Computed values

When antipolar orthorhombic (Pbca) Hf0.5Zr0.5O2 with Sc on 6.25% of the cation sites, compensating vacancies on 1.56% of the O sites and uncompensated vacancies on 1.56% of the O sites (stress-free, one quasi-random Hf15Zr15Sc2O62 cell) is calculated with HSE06 on r²SCAN+rVV10 geometries (remark: not checked against measurements), the energy relative to the polar orthorhombic Pca2_1 phase is -8.0 meV per formula unit.
We ran r²SCAN+rVV10 on P21/c monoclinic Hf<sub>0.5</sub>Zr<sub>0.5</sub>O<sub>2</sub> with cation-site Al (12.5%) and anion-site F (6.25%) (relaxed lattice parameters and positions (zero stress), one Hf<sub>14</sub>Zr<sub>14</sub>Al<sub>4</sub>O<sub>60</sub>F<sub>4</sub> SQS, no configurational averaging) (remark: not checked against measurements; a more distorted form of the stress-free polar phase is lower) and found that its energy relative to the polar orthorhombic Pca2_1 phase is -44.1 meV per formula unit.
When the P21/c monoclinic phase of HfO<sub>2</sub> with Ti dopants occupying 3.12% of cation sites (relaxed lattice parameters and positions (zero stress), one Hf<sub>31</sub>TiO<sub>64</sub> SQS, no configurational averaging) is calculated with HSE06 on r²SCAN+rVV10 geometries (remark: not checked against measurements), the energy relative to the polar orthorhombic Pca2_1 phase is -71.3 meV per formula unit.
We ran PBEsol on non-polar orthorhombic (Pbcn) HfO2 with V on 3.12% of the cation sites and N on 1.56% of the anion sites (stress-free, one quasi-random Hf31VO63N cell) (remark: not checked against measurements) and found that its energy relative to the polar orthorhombic Pca2_1 phase is 49.8 meV per formula unit.
When non-polar orthorhombic (Pbcn) HfO2 with Sr on 3.12% of the cation sites and compensating vacancies on 1.56% of the O sites (stress-free, one quasi-random Hf31SrO63 cell) is calculated with r²SCAN (remark: not checked against measurements), the energy relative to the polar orthorhombic Pca2_1 phase is 38.9 meV per formula unit.
We ran r²SCAN+rVV10 on indium-doped tetragonal Hf<sub>0.5</sub>Zr<sub>0.5</sub>O<sub>2</sub> (space group P42/nmc) with In on 18.8% of its cation sites and compensating vacancies on 4.69% of its O sites (relaxed lattice parameters and positions (zero stress), one Hf<sub>13</sub>Zr<sub>13</sub>In<sub>6</sub>O<sub>61</sub> SQS, no configurational averaging) (remark: this method missed its lab check; the polar phase is strongly distorted; a more distorted form of the stress-free polar phase is lower; the tetragonal cell is distorted, and is tetragonal only on average; nearer to cubic than to tetragonal) and found that its energy relative to the polar orthorhombic Pca2_1 phase is -44.2 meV per formula unit.
We ran r²SCAN on Hf<sub>0.5</sub>Zr<sub>0.5</sub>O<sub>2</sub> in the antipolar Pbca phase with Y substituting on 6.25% of cation sites and O-site vacancies on 1.56% (compensating) plus 3.12% (uncompensated) of O sites (relaxed lattice parameters and positions (zero stress), one Hf<sub>15</sub>Zr<sub>15</sub>Y<sub>2</sub>O<sub>61</sub> SQS, no configurational averaging) (remark: not checked against measurements) and found that its energy relative to the polar orthorhombic Pca2_1 phase is -9.0 meV per formula unit.
When nickel-doped tetragonal Hf<sub>0.5</sub>Zr<sub>0.5</sub>O<sub>2</sub> (space group P42/nmc) with Ni on 6.25% of its cation sites and compensating vacancies on 3.12% of its O sites (relaxed lattice parameters and positions (zero stress), one Hf<sub>15</sub>Zr<sub>15</sub>Ni<sub>2</sub>O<sub>62</sub> SQS, no configurational averaging) is calculated with PBEsol (remark: the same calculation in r2SCAN+rVV10 missed its lab check), the energy relative to the polar orthorhombic Pca2_1 phase is 1.0 meV per formula unit.